First-principles data

rev-vdW-DF2//r2SCAN+rVV10 gives MoCl5 adsorbed on a full inhibitor layer of acetic acid (bound by AcOH + OH* → C2H3O2* + H2O; 4.5 per nm²) on hydroxylated m-ZrO$_2$($\bar{1}$11) with 4.5 bridging OH/nm² (slab cell with a surface area of 1.33 nm²) (remark: not checked against measurements) an adsorption energy for molecular (undissociated) adsorption, negative if favorable of -0.61 eV.
HSE06-D3(BJ)//r2SCAN+rVV10 predicts that tetrakis(dimethylamido)hafnium adsorbed on a full inhibitor layer of aniline (bound by aniline + OH* → C6H6N* + H2O; 4.2 per nm²) on Cu$_2$O(100) with bridging OH at an areal density of 5.6/nm², standing in for copper's native oxide (slab cell with a surface area of 1.43 nm²) (remark: not checked against measurements) has an adsorption energy for molecular (undissociated) adsorption, negative if favorable of -0.75 eV.